Simulation summary

compound, system, method, remark, result
grain boundary diffusion of Re along the Σ5 (310)[001] symmetric tilt grain boundary in fcc Ir, -, GGA-PBEsol, the same calculation in r2SCAN missed its lab check, "relative energy of substitutional Re, referenced to the most stable Re state there 0.00 eV; energy difference between the substitutional Re–vacancy pair on Ir sites and the most stable state of Re there 1.69 eV; relative energy of the Re interstitial or interstitialcy, referenced to the most stable Re state there 1.93 eV"
interfacial diffusion of Re at the Rh(111)/α-Al2O3(0001) coincidence interface with Al termination, "near-coincidence 3:1 cell, rotated through 30°, Al2O3 layer under -2.2% and -2.2% in-plane strain", r2SCAN meta-GGA, this method missed its lab check; an idealized interface; the cell's two interfaces act on each other across the thin layer, "relative energy of substitutional Re, referenced to the most stable Re state there 0.00 eV; energy difference between the substitutional Re–vacancy pair on Rh sites and the most stable state of Re there 0.63 eV"